Computed values

r²SCAN ΔSCF on r²SCAN+rVV10 geometries predicts that an N atom (bonded to 2 C and Si, and to Hf of the surface) of intact adsorbed SiMe2(NMe2)2 on hydroxylated (-111) face of monoclinic-phase HfO2 bearing 2.3 terminal and 2.3 bridging OH groups per square nanometer (surface concentration Γ = 0.76 nm⁻²) (remark: not checked against measurements) has a N 1s binding energy shift relative to N bonded to 2 C and one Si in gas-phase SiMe2(NMe2)2 of 0.42 eV, an initial-state N 1s CLS (ref.: N bonded to 2 C and Si in gas-phase BDMADMS) of 1.82 eV and a N 1s core-level shift due to final-state relaxation (reference: nitrogen attached to 2 C and one Si in an isolated SiMe2(NMe2)2 molecule) of -1.40 eV.
transition-state theory on optB88-vdW//r²SCAN+rVV10 predicts that the reaction N-H* + HfCl4 → N-HfCl3* + HCl at a full inhibitor layer of dichlorodimethylsilane (bound by SiMe2Cl2 + H* → SiC2H6Cl* + HCl; 2.6 per nm²) on amorphous Si3N4 with 4.3 NH2 and 4.3 NH per 100 Å² of surface (in-plane cell area 1.16 nm², pressure of the gas 10 Pa) (remark: not checked against measurements; its edge-sharing tetrahedra may be unusually reactive; one patch of a glass that a learned potential made; the slab has a lower form; with estimated vibrations) has a log10 of the net rate per site in s⁻¹ at 150 °C, ignoring competing reactions of -11.1, a log10 of the net rate per site in s⁻¹ at 250 °C, ignoring competing reactions of -9.4 and a log10 of the net rate per site in s⁻¹ at 350 °C, ignoring competing reactions of -8.3.
DFT (r2SCAN) predicts that an In atom (neighbours O at 2.07, 2.17, 2.20, 2.24 and 2.32 Å; nearest metal Ga at 3.09 Å; 2.11 Å from the defect) at an O vacancy (charge +1; the missing O was bonded to 2 In and 2 Ga; nearest metals Ga at 1.9 Å, In at 2.1 Å, Ga at 2.5 Å, In at 2.6 Å and Ga at 3.4 Å) in amorphous InGaZnO4 of low density (5.53 g/cm³) (remark: a learned potential made the glass; this form is never the stable one in HSE06) has a Ns↑ − Ns↓ in the atom's PAW sphere of 0.031 electrons, a p-orbital spin population in the atom's PAW sphere of 0.024 electrons and a local d spin magnetization in the PAW sphere of 0.011 electrons.
r²SCAN + Boltzmann transport with a constant mean free path gives CrB-type NbB in Cmcm (r2SCAN structure, axes c < a < b) (remark: this method missed its lab check) an effective carrier density derived from the magnitude of the averaged Hall coefficient at 295 K of 1.07 ×10²² cm⁻³ and a ratio of Hall mobility to mean free path (in nm) at 295 K of 4.08 cm²/(V s).
PBEsol on r²SCAN+rVV10 geometries predicts that a zero-bias junction of w-GaN(0001) with Ti-terminated TiN(111) on both sides (tFE = 8 cation layers, TiN (rock salt) strained to the FE, abrupt interfaces, single domain) (remark: not checked against measurements; the electrode is strained by up to 6.6%; carriers spilled into the film in r2SCAN+rVV10, so barriers and fields reflect a pinned band edge, not the interface) has an out-of-plane electric field Ez inside the film (negative if antiparallel to P) of 3.3 MV/cm.
rev-vdW-DF2 predicts that TaCl5 adsorbed on TiN(111), with a full layer of O in the places of the next N, and H on one O in three (coverage 1.08 per nm², intact) (remark: not checked against measurements; an idealized termination; a bond of the surface opens) has a ΔE_ads (negative means binding) of -0.72 eV.
RPBE//r²SCAN+rVV10 predicts that the reaction Be (adatom) + Ga (top layer) → Be (top layer) + Ga (adatom) (an adatom's exchange into the top layer) on GaAs(110) surface without adsorbates (lateral cell area of 1.35 nm²) (remark: not checked against measurements) has an energy change of the reaction of -0.92 eV.
DFT (PBEsol) predicts that B-Gd co-doped wurtzite AlN with 12.5% B and 12.5% Gd on the cation sites (relaxed lattice parameters and positions (zero stress), one Al36B6Gd6N48 SQS, no configurational averaging) (remark: the same calculation in r2SCAN+rVV10 missed its lab check) has a high-frequency relative permittivity ε∞ perpendicular to c of 5.29 and a high-frequency dielectric constant parallel to the c axis of 5.39.
r²SCAN+rVV10 predicts that the reaction N(g) → N(surface) on initially unpassivated copper (110) surface with nitrogen adsorbed to an areal density of 5.6 atoms/nm² (A = 0.72 nm² per surface cell) (remark: this method missed its lab check; a rebuilt layer, which a real surface needn't reach) has a cumulative average reaction energy up to this coverage, starting from zero of -4.40 eV.
HSE06+D3(BJ)//r²SCAN+rVV10 predicts that a 2-atom Pd nanocluster on the hydroxylated α-Al2O3(0001) surface carrying 15.3 bridging OH per nm² (non-reacted adsorption configuration) (remark: the same calculation in r2SCAN+rVV10 missed its lab check) has an energy of the heaped or upright form less the flat-lying form of 0.08 eV.
DFT (r2SCAN) gives an O atom (bonded to 1 Ga and 2 Zn; to 1 In and 2 Zn without the defect; 2.68 Å from the defect) at interstitial H (charge -1; as a hydroxyl; nearest metals Ga at 2.5 Å, Ga at 2.6 Å, Zn at 2.7 Å, Zn at 2.7 Å and Zn at 3.0 Å) in a-InGaZnO (In:Ga:Zn = 2:1:2) (remark: such values missed their lab check; a learned potential made the glass; it may ionize in a larger cell; metals trap two of the electrons, and in HSE06 such forms are almost never as stable as charge +1; includes a lasting rearrangement of the glass) a ¹⁷O NMR quadrupolar coupling parameter C_Q of 4.58 MHz and an electric field gradient asymmetry parameter of 0.38.
ωB97M-V//ωB97X-D3(BJ) gives gas-phase fragmentation of the MoBr(CO)2⁻ anion to MoBr(CO)⁻ and neutral CO (remark: not checked against measurements) a dissociation energy at 0 K of 2.11 eV.